Computed values

Formula  Space group  Case  Method  Remark  Result
uncovered (110) surface of GeO2 with the rutile structure  -  ordered monolayer of the sulfonic acid C6H6O3S (R-SO3H → RSO3* + H*, R = phenyl, H* on a surface anion), molecular coverage 4.2 nm⁻², 3 per periodic cell  optB88-vdW on rev-vdW-DF2 geometries  not checked against measurements; sensitive to the slab's thickness; not every molecule is bonded to the surface; protons moved, so the layer isn't quite the equation's product  SAM formation energy per molecule vs the unfunctionalized surface and gas-phase precursor (negative if exothermic) -2.23 eV
heavily doped InSb (F-43m) with 6.25% substitution of In by Cd ([Cd] = 9.0×10²⁰ cm⁻³)  -  periodic impurity array (q = 0), undoped r2SCAN+rVV10 latt. params., w/o SOC  HSE06 on r2SCAN geometries  not checked against measurements  band velocity at E_F normalised to the undoped value after correction for band folding by the dopant array 1; spectral weight of the band crossing E_F after unfolding 91 %; cadmium admixture in the band at the Fermi energy 2.6 %; wavefunction weight of the undoped band on the replaced atom at k_F 1.3 %
gas-phase dissociation ScCl2(NEt2) → ScCl(NEt2) + Cl  -  -  B2GP-PLYP-D3(BJ)//ωB97X-D3(BJ)  not checked against measurements  D_0 5.42 eV
zincblende zinc monosulfide  F-43m  P substituting for S, M_tot = 0 μ_B at q = +3, M_tot = 1 μ_B at q = +2  r2SCAN meta-GGA  it has rearranged away from the named sites; one charge is never the lowest (negative U); one charge would lose its carrier to a band  total mass-weighted distortion ΔQ (+3/+2) 8.52 amu^½ Å; largest atom displacement on changing charge state, +3/+2 0.71 Å
gaseous SnF2Br2  -  name: dibromodifluorotin  binary-encounter-Bethe (BEB) theory on G0W0 levels//ωB97X-D3(BJ)  not checked against measurements  electron energy at which the ionization cross section peaks 76 eV
(210) surface of Pbca ZrO2  -  long axis a, with water at a chemical potential of -1.5 eV from a free molecule's energy at 0 K, lowest termination found  r2SCAN+rVV10  not checked against measurements  surface concentration of water 4.1 H2O per nm²
isolated Sb(ads) at step B (triangular microfacet) of Ru(0001)  -  -  transition-state theory on PBEsol  the same calculation in r2SCAN+rVV10 missed its lab check on barriers  step-edge diffusion hop rate per path along the lower side of the step at 25 °C 2100 s⁻¹; step-edge diffusion hop rate per path along the lower side of the step at 100 °C 130000 s⁻¹; step-edge diffusion hop rate per path along the lower side of the step at 250 °C 1.4e+07 s⁻¹; step-edge diffusion hop rate per path along the lower side of the step at 400 °C 1.9e+08 s⁻¹
aqueous conversion of [Sc(C6H5O7)(H2O)4] (distorted pentagonal bipyramidal, singlet, ligand bound by 1 alcohol O and 2 carboxyl O, protonated at carboxyl O) to [Sc(C6H5O7)(H2O)5] (square antiprismatic, singlet, ligand bound by 1 alcohol OH and 2 carboxyl O, protonated at coordinated alcohol O)  -  balanced by liquid water; ligand, in any protonation state: citrate  PBE0-D3(BJ)/SMD//B3LYP-D4 with no outer waters  not checked against measurements  standard Gibbs energy difference (products − reactants) at 25 °C 33.9 kJ/mol
HfZrO4  Pc  Pt on Hf's site, polar orthorhombic phase, Hf and Zr in alternate (001) planes, charge +1, spin 1/2, about C1 symmetry, nucleus: O with 1 Pt at 2.03 Å, 2 Zr at 2.13 to 2.28 Å and 1 Hf at 2.47 Å, 3.16 Å from the atom with the most spin  HSE06 hybrid DFT  -  p-orbital spin population in the atom's PAW sphere 0.030 electrons
gaseous HOF  -  name: hypofluorous acid  binary-encounter-Bethe (BEB) theory on G0W0 levels//ωB97X-D3(BJ)  not checked against measurements  electron-impact ionization rate constant (Maxwellian EEDF, T_e = 2 eV) 1.4e-17 m³/s; electron-impact ionization rate constant (Maxwellian EEDF, T_e = 3 eV) 1.9e-16 m³/s; electron-impact ionization rate constant (Maxwellian EEDF, T_e = 5 eV) 1.9e-15 m³/s; electron-impact ionization rate constant (Maxwellian EEDF, T_e = 10 eV) 1.4e-14 m³/s
4H-carborundum  -  Al substituting for Si next to the C self-interstitial, 4H polytype, charge -1, on the Si site with 4 C at 1.88 to 1.89 Å and the C site with 4 Si at 1.88 to 1.90 Å, atom: C with 1 C at 1.34 Å, 2 Si at 1.78 to 1.87 Å and 1 Al at 2.12 Å, part of the defect  PBEsol ΔSCF on r2SCAN geometries  such values missed their lab check  C 1s core-level binding energy shift relative to the average over C sites in the perfect crystal -0.51 eV
vapor-phase conversion of RhCl3 and SiH2Cl2 into RhHCl2 and SiHCl3 by exchange of ligands  -  -  CCSD(T)//ωB97X-D3(BJ)  not checked against measurements; a ground state's spin is unsure; a large T1 diagnostic  ΔH_rxn at 298 K -111.4 kJ/mol
non-crystalline Y2Si2O7  -  one N2 molecule, at one cell's bottleneck, in a ring of 2 Y, 3 Si and 5 O atoms, centred 1.1 Å from the nearest atom of the undisturbed glass, closest contact N to O 2.23 Å  r2SCAN on r2SCAN+rVV10 geometries  not checked against measurements; a learned potential made the glass; bonds of the glass change; a lower path may be missing  permeation activation energy E_P (maximum along the most favorable pathway through the glass, measured from the free gas) 3.76 eV; percolation barrier for diffusion through the glass, measured from the deepest site 2.93 eV
hydroxylated monoclinic HfO2(001), with 7.6 bridging OH per nm²  -  Ti atom (in C9H21O3Ti; bonded to 3 O, and to 3 O of the surface) of the adsorbed product of the step O-H* + Ti(OiPr)4 → O-Ti(OiPr)3* + iPrOH, coverage 0.95 per nm²  HSE06 ΔSCF on r2SCAN+rVV10 geometries  its lab check passed, but had no case like this; its calibration, in a metal, may not carry over; the product may have lower forms; less sure for a transition metal in a compound  E_B(Ti 2p3/2) (adsorbate-free surface E_vac = 0, calibrated to one experimental line) 462.84 eV
adsorbed HCO on Mo(321) with preadsorbed I at 5.4 atoms/nm²  -  cell cross-section 1.11 nm^2  rev-vdW-DF2  this method missed its lab check on clean surfaces  reaction energy to form it from the gases CH4, H2O and H2 1.01 eV; adsorption energy difference from the bare surface (positive if weaker) 0.83 eV
thermal ALD of CoSi2 on Co/Si-terminated CoSi2(110) from CoCl2, then SiH3CH3  -  doses: 10 Pa for 2 s then 100 Pa for 10 s, with 5 s purges  a mean-field microkinetic model on optB88-vdW//rev-vdW-DF2 (worse than guessing on published processes)  this model missed its lab check; growth may be false or begin too cold, as the functionals may put it too far downhill; growth from the precursor alone may be false; some by-products' volatility is assumed; saturation is unsure, as dense layers rebuild the surface; self-limited growth, off the film's composition, with solid C favoured  net GPC (Co, 200 °C) 10 atoms/nm²; net GPC (Si, 200 °C) 0.026 atoms/nm²; net GPC (Co, 300 °C) 10 atoms/nm²; net GPC (Si, 300 °C) 0.15 atoms/nm²
O vacancy in the near-interface region of crystalline monoclinic HfO2(001) on amorphous SiO2  -  z = 1.5 Å into m-HfO2, with z = 0 at interface 1  HISS  one site in one model; a metastable level in HSE06; the defect moves or rebonds away from this site; the same calculation in HSE06 missed its lab check  +2/+1 transition energy with respect to the valence-band top of monoclinic HfO2 4.83 eV; -1/-2 transition energy with respect to the valence-band top of monoclinic HfO2 5.95 eV
O vacancy with added OH near the interface of SiO2 on Si0.75Ge0.25(001) strained to Si  -  distance from interface 1 into the Si0.75Ge0.25: 0.3 Å  TASK  one site in one model; a lower structure may be missing; the same calculation in HSE06 missed its lab check  E(+1/-1) − E_V, with E_V of Si0.75Ge0.25 0.79 eV
platinum dialuminide  Fm-3m  freestanding 0.63-nm-thick (110)-oriented thin film, number of atomic layers N = 3  RPBE on rescaled r2SCAN geometries  this method missed its lab check on elements' work functions  work function 4.40 eV
zinc monoxide  P63mc  Zn-site Cu at an a+c mixed threading dislocation (TMD), b = (1/3)⟨11-23⟩, u = [0001], gliding on (1-100), lowest-energy core of those found, linear defect density 1/(10.4 Å)  HSE06 on r2SCAN geometries  not checked against measurements  equilibrium charge state q at the dislocation core for E_F = E_VBM + E_g/2 0.00 e; thermodynamically stable defect charge state in bulk, midgap Fermi level 0.00 e; charge transition level ε(+1/0) in the bulk, relative to the VBM 0.07 eV
clean Ge(111) 2×2 surface with Ge adatoms  -  reaction SiCl4(g) → SiCl3* + Cl* (dissociative adsorption; SiCl3 goes to the Ge rest atom and Cl to the Ge adatom) at an adatom and the nearest rest atom (bare Ge and bare Ge), periodic surface cell, 1.66 nm²  transition-state theory on RPBE//r2SCAN+rVV10  r2SCAN+rVV10 missed its lab check on barriers  log₁₀ of the rate of crossing the barrier from the gas, per free site, in s⁻¹, at p = 1 Torr and T = 300 °C -9.0; log₁₀ of the rate of crossing the barrier from the gas, per free site, in s⁻¹, at p = 1 Torr and T = 400 °C -7.5; log₁₀ of the rate of crossing the barrier from the gas, per free site, in s⁻¹, at p = 1 Torr and T = 500 °C -6.3
rearranged form of amorphous SiO2 with OH, then modified (added HCl: 1.4 per nm²)  -  recoil ejection of H2O from the surface, kick along the outward normal to the group H2O as a whole, which has no covalent bonds to the surface and whose O lies 2.30 Å below the highest atom, 1.45 nm² cell at 0 K  r2SCAN molecular dynamics  not checked against measurements; a learned potential made the glass  outward E_kin of H2O after escape (estimate for 1.128 eV recoil) 0.09 eV; outward E_kin of H2O after escape (estimate for 1.682 eV recoil) 0.64 eV
Ta(110) with 0.8×10¹⁴ Cl/cm² on its terrace  -  etch step *TaOCl + *Cl → TaOCl2(g) (the Ta is an adatom, and takes Cl from the terrace), 1.23 nm^2 surface supercell  r2SCAN+rVV10  -  Ta-Cl separation at the saddle point (bond formed in the reaction) 2.73 Å; r‡(Ta-Cl), shorter of two cleaved bonds 3.50 Å; Ta–Cl distance at the saddle point, longer of two bonds broken by the reaction 4.76 Å; lower bound for the TS imaginary mode (magnitude) 74 1/cm
amorphous ternary oxide containing indium and zinc in a mole ratio of 5 to 1  -  O atom (neighbours In at 2.06 Å (which has 5 O), Zn at 2.10 Å (4 O), Zn at 2.15 Å (5 O), In at 2.29 Å (5 O); 2.8 Å from the defect) at an O vacancy (charge +2; the missing O was bonded to 2 In and 1 Zn; nearest metals Zn at 2.3 Å, In at 2.5 Å, In at 2.9 Å, Zn at 3.2 Å and In at 3.2 Å), 1 eV line broadening, absolute energy scale set by the measured peak of ZnO  r2SCAN with a full core hole  such values missed their lab check; a learned potential made the glass  O K-edge absorption threshold (taken at a cross-section of 0.25 Mb) 531.19 eV; O K-edge XAS centroid (528–548 eV) 538.30 eV; oxygen K-edge absorption peak energy (1st of 3 peaks) 533.1 eV; O K-edge XAS peak position (peak 2 of 3) 540.2 eV; oxygen K-edge NEXAFS peak position (3rd peak out of 3) 545.5 eV